CoNbTa (No. 69); DFT (PBEsol); shear modulus G: 78 GPa; modulus of elasticity in tension: 210 GPa
Cu3TaTeSe2S (Cm); r2SCAN+rVV10; shear modulus G: 27 GPa; modulus of elasticity in tension: 67 GPa
SnSc<sub>2</sub>I<sub>2</sub> (No. 166); DFT (r2SCAN); shear modulus G: 10 GPa; modulus of elasticity in tension: 25 GPa
Ti<sub>2</sub>HfN<sub>2</sub> (No. 71); r2SCAN+rVV10; shear modulus G: 144 GPa; modulus of elasticity in tension: 354 GPa
scandium aluminate (No. 185); DFT (r2SCAN); shear modulus G: 112 GPa; modulus of elasticity in tension: 283 GPa; vs lab value: ScAlO3 (perovskite, Pnma): shear modulus 140 GPa (isotropic aggregate value)
Nd2Mg7 (R-3m); r2SCAN+rVV10; shear modulus G: 21 GPa; modulus of elasticity in tension: 54 GPa
BiLaSr (No. 139); DFT (r2SCAN); shear modulus G: 23 GPa; modulus of elasticity in tension: 57 GPa
Ag<sub>2</sub>GeTe<sub>2</sub>Se (No. 9); DFT (r2SCAN); shear modulus G: 13 GPa; modulus of elasticity in tension: 33 GPa